DFT results

Rb$_{2}$LiAsO$_{4}$ in Cmc2$_{1}$, #36
functional: DFT-r2SCAN
remark: without LO-TO splitting
top zone-centre optical mode: 862 1/cm

Li$_{2}$VBr$_{4}$ in Cmmm, #65
functional: r2SCAN+U
phonon cutoff frequency: 321 1/cm
highest long-wavelength LO phonon frequency ω$_{LO}$: 321 1/cm
arithmetic mean of the phonon frequencies: 147 1/cm
first-moment Debye temperature: 282 K
max. phononic bandgap width: 11 1/cm
zero-point energy (ZPE): 27.3 meV/atom

RbFe3(SeO4)2(OH)6 in R-3m
functional: r2SCAN+U
root-mean-square displacement of selenium along the c axis at 298 K: 0.074 Å
298 K rms displacement ⟨u_⊥c²⟩^(1/2) of selenium atoms: 0.085 Å
root-mean-square displacement of oxygen along the c axis at 298 K: 0.104 Å
298 K rms displacement ⟨u_⊥c²⟩^(1/2) of oxygen atoms: 0.108 Å

La$_{2}$OS$_{2}$ in Pnma, #62
functional: DFT-r2SCAN
maximum polar-mode LO frequency ω$_{LO}$: 475 1/cm

NH$_{4}$ZnBP$_{2}$O$_{8}$ in P-1, #2
functional: DFT-r2SCAN
mean vibrational wavenumber of the N sublattice: 613 1/cm
mean vibrational wavenumber of the H sublattice: 1742 1/cm
mean vibrational wavenumber of the Zn sublattice: 189 1/cm
mean vibrational wavenumber of the B sublattice: 834 1/cm
mean vibrational wavenumber of the P sublattice: 650 1/cm
mean vibrational wavenumber of the O sublattice: 547 1/cm

ordered Mg$_{0.5}$Cd$_{0.5}$S in R3m, #160, n-type carriers
functional: r2SCAN with spin–orbit coupling
Seebeck coefficient α for a doping density of 1e+18/cm³ at 300 K: -301 uV/K
Seebeck coefficient α for a doping density of 1e+19/cm³ at 300 K: -127 uV/K
Seebeck coefficient α for a doping density of 1e+20/cm³ at 300 K: -34 uV/K

Ag$_{2}$MgGeO$_{4}$ in I-4, #82, hole transport
functional: r2SCAN with spin–orbit coupling
remark: The undoped crystal's own electrons and holes change the coefficient by 10 μV/K or more up to 10¹⁸ per cm³ at 600 K and up to 10²⁰ at 900 K, and the second set's often at heavier doping and lower temperature too. Those values, of which some even have their sign reversed, hang on the gap, and on giving electrons and holes the same relaxation time. r2SCAN usually makes a gap too narrow. HSE06 gives these bands a gap of 1.93 eV
Seebeck coefficient α for a doping density of 1e+18/cm³ at 300 K: 766 uV/K
Seebeck coefficient α for a doping density of 1e+19/cm³ at 300 K: 567 uV/K
Seebeck coefficient α for a doping density of 1e+20/cm³ at 300 K: 369 uV/K
Seebeck coefficient α for a doping density of 1e+21/cm³ at 300 K: 176 uV/K

Cs(NH$_{3}$)NH$_{2}$ in Pnma, #62, n-type carriers
functional: r2SCAN with spin–orbit coupling
Seebeck coefficient α for a doping density of 1e+18/cm³ at 600 K: -475 uV/K
Seebeck coefficient α for a doping density of 1e+19/cm³ at 600 K: -280 uV/K
Seebeck coefficient α for a doping density of 1e+20/cm³ at 600 K: -112 uV/K